DFT results

[DFT-LDA] Ga2PSb (P3m1), (11-20) surface, 8.1 Å film: surface energy = 0.5 J/m2
[PET-MAD-S 1.6 (machine-learned potential)] BrF₃Na₄ (#221): shear modulus (Hill average) = 20.62 GPa, Young's modulus (Hill average) = 51.64 GPa, Poisson's ratio (Hill average) = 0.253, longitudinal speed of sound in a polycrystal = 4.690 km/s, transverse speed of sound in a polycrystal = 2.699 km/s, elastic Debye temperature = 348.5 K
[GGA-PBE] O₄SiSn (#65): formation energy = -2.0 eV/atom
[GGA-PBE] AlLi (#166), neutral Al-site vacancy, in-plane strain: +2% biaxial, plane: (111), cell size: 32 atoms, μ_Li at the Li-rich limit (remark: doubtful: it includes the strain energy of another functional's geometry): formation energy = 0.5 eV